## Cu3Ge in I4/mmm
HSE06 results
density of states within about 0.2 eV of the Fermi energy: 0.201 states/eV per atom
average vF: 10.58 10⁵ m/s

## HgZnPb2As4 in I-4
AM05 results
density of states within about 0.2 eV of the Fermi energy: 0.108 states/eV per atom

## TiP-type ZrAs, input structure in space group P63/mmc
WC results
density of states within about 0.2 eV of the Fermi energy: 0.304 states/eV per atom

## Cu7Ga in Fm-3m, on the lattice of Cu7Si
vdW-DF results
remark: doubtful: the k-mesh, or the interpolation on it, may be too coarse
density of states within about 0.2 eV of the Fermi energy: 0.244 states/eV per atom

## La3Ge in Pm-3m
AM05 results
density of states within about 0.2 eV of the Fermi energy: 1.221 states/eV per atom
polycrystalline shear modulus in the Voigt-Reuss-Hill approximation: 28.33 GPa
isotropic Young's modulus in the Voigt–Reuss–Hill (VRH) scheme: 71.39 GPa
elastic stiffness constant C11: 76.76 GPa
elastic stiffness constant C12: 35.89 GPa
elastic stiffness constant C44: 35.27 GPa

## Ti3MoGa2 in P4/mmm
HSE06 results
density of states within about 0.2 eV of the Fermi energy: 0.372 states/eV per atom

## ScLaSi2 in Amm2
SCAN results
density of states within about 0.2 eV of the Fermi energy: 0.707 states/eV per atom
average vF: 2.855 10⁵ m/s

## Ta3AlC in Cmcm, at the lattice parameters of Ta3GaC
PBEsol results
density of states within about 0.2 eV of the Fermi energy: 0.386 states/eV per atom

## δ-Sb2Te
HSE06+D3(BJ) results
density of states within about 0.2 eV of the Fermi energy: 0.073 states/eV per atom

## HfTaNbC2 in Imm2, -1% equibiaxial strain in (001)
PBEsol results
density of states within about 0.2 eV of the Fermi energy: 0.288 states/eV per atom
ΔE vs. the undeformed cell: 4.628 meV/atom
mean in-plane stress (negative in compression): -5.649 GPa

## AuSnSb2 in Cmmm
AM05 results
density of states within about 0.2 eV of the Fermi energy: 0.459 states/eV per atom
average vF: 9.399 10⁵ m/s

## Ti2Ag2C in R-3m
WC results
density of states within about 0.2 eV of the Fermi energy: 0.530 states/eV per atom

## WP2 in C2/m, +5.4% shear strain between [100] and [010]
EV93 results
density of states within about 0.2 eV of the Fermi energy: 0.291 states/eV per atom

## Ta2ZrMoP4 in Pmm2, at the lattice parameters of Ta2NbMoP4
rev-vdW-DF2 results
density of states within about 0.2 eV of the Fermi energy: 0.272 states/eV per atom

## YLaCu in Cmcm
WC results
density of states within about 0.2 eV of the Fermi energy: 1.285 states/eV per atom

## Cu7Ge in Fm-3m
PBEsol results
density of states within about 0.2 eV of the Fermi energy: 0.276 states/eV per atom

## SrCaIr4Ge4 in Cmmm, +1.5% biaxial strain in the (001) plane
HISS results
density of states within about 0.2 eV of the Fermi energy: 0.199 states/eV per atom
ΔE vs. the undeformed cell: 6.762 meV/atom
mean in-plane stress (negative in compression): 3.848 GPa

## La2GaSi3 in Pmm2
PBEsol results
density of states within about 0.2 eV of the Fermi energy: 0.607 states/eV per atom
polycrystalline shear modulus in the Voigt-Reuss-Hill approximation: 41.48 GPa
isotropic Young's modulus in the Voigt–Reuss–Hill (VRH) scheme: 106.9 GPa
unscreened plasma energy averaged over polarisation directions: 4.621 eV
ρ × λ (directional average): 13.44 10⁻¹⁶ Ω m²
Poisson's ratio (Voigt–Reuss–Hill average): 0.288

## NiB4 in R-3m
PBEsol results
density of states within about 0.2 eV of the Fermi energy: 0.176 states/eV per atom
polycrystalline shear modulus in the Voigt-Reuss-Hill approximation: 164.0 GPa
isotropic Young's modulus in the Voigt–Reuss–Hill (VRH) scheme: 407.2 GPa
elastic stiffness constant C11: 401.9 GPa
elastic stiffness constant C12: 137.6 GPa
elastic stiffness constant C13: 189.4 GPa

## IrPtCuGa in F-43m
HSE06 results
density of states within about 0.2 eV of the Fermi energy: 0.258 states/eV per atom
average vF: 8.439 10⁵ m/s
polycrystalline shear modulus in the Voigt-Reuss-Hill approximation: 80.81 GPa
isotropic Young's modulus in the Voigt–Reuss–Hill (VRH) scheme: 217.0 GPa
elastic stiffness constant C11: 292.7 GPa
elastic stiffness constant C12: 198.3 GPa

## Mg3Au2Zn in P4/mmm
v2-sregTM results
density of states within about 0.2 eV of the Fermi energy: 0.280 states/eV per atom

## Si7C in P-4m2, -2.4% equibiaxial strain in (110)
r2SCAN results
density of states within about 0.2 eV of the Fermi energy: 0.031 states/eV per atom
ΔE vs. the undeformed cell: 14.04 meV/atom
mean in-plane stress (negative in compression): -5.536 GPa

## Ba2PtAgN in P4/mmm
optB88-vdW results
density of states within about 0.2 eV of the Fermi energy: 0.452 states/eV per atom

## BaMgF2 in R-3m
SOGGA results
density of states within about 0.2 eV of the Fermi energy: 0.114 states/eV per atom
polycrystalline shear modulus in the Voigt-Reuss-Hill approximation: 17.63 GPa
isotropic Young's modulus in the Voigt–Reuss–Hill (VRH) scheme: 46.80 GPa
elastic stiffness constant C11: 69.40 GPa
elastic stiffness constant C12: 34.66 GPa
elastic stiffness constant C13: 32.43 GPa

## PbZnSnS3 in P3m1
vdW-DF-cx results
density of states within about 0.2 eV of the Fermi energy: 0.043 states/eV per atom

## BaScCu2Ge2 in P-3m1, at the lattice parameters of BaYCu2Ge2
MS2 results
density of states within about 0.2 eV of the Fermi energy: 0.433 states/eV per atom

## Hf2WSb in P4/mmm
MS1 results
density of states within about 0.2 eV of the Fermi energy: 0.681 states/eV per atom
average vF: 4.403 10⁵ m/s

## Y2InS in R-3m
HSE06 results
density of states within about 0.2 eV of the Fermi energy: 0.391 states/eV per atom

## La2InCuSi2 in P-6m2
PBEsol results
density of states within about 0.2 eV of the Fermi energy: 0.699 states/eV per atom
polycrystalline shear modulus in the Voigt-Reuss-Hill approximation: 46.99 GPa
isotropic Young's modulus in the Voigt–Reuss–Hill (VRH) scheme: 117.6 GPa
elastic stiffness constant C11: 160.8 GPa
elastic stiffness constant C12: 67.88 GPa
elastic stiffness constant C13: 45.91 GPa

## Mo3IrPt2 in P4/mmm
HSE06 results
density of states within about 0.2 eV of the Fermi energy: 0.506 states/eV per atom

## Mg3Ca in Pm-3m, at the lattice parameters of Mg3Y
HSEsol results
density of states within about 0.2 eV of the Fermi energy: 0.497 states/eV per atom

## Mg4LaAg in P4/mmm
SCAN+rVV10 results
remark: doubtful
density of states within about 0.2 eV of the Fermi energy: 0.509 states/eV per atom